Within r²SCAN, alpha-lithium amide (space group I-4) is found to have a crystallographic density Dx of 1.22 g/cm³, a formation energy ΔEcp relative to the most competing phases of -83 meV per atom and a cohesive energy of 3.32 eV per atom. Experimentally, it has a density of 1.18 g/cm³ (298 K). Ir7Al (space group Cmmm) was studied in r²SCAN, where its crystallographic density Dx equals 20.18 g/cm³, its cohesive energy equals 6.90 eV per atom and its DOS at EF equals 0.628 per eV per atom. Ti2CuGa5 (space group P4/mmm) was studied in r²SCAN, where its crystallographic density Dx equals 7.16 g/cm³, its formation energy ΔEcp relative to the most competing phases equals -11 meV per atom, its cohesive energy equals 3.84 eV per atom and its DOS at EF equals 0.27 per eV per atom. Ti(SO3)(SO4) (space group R3) was studied in r²SCAN, where its crystallographic density Dx equals 2.61 g/cm³ and its cohesive energy equals 4.92 eV per atom.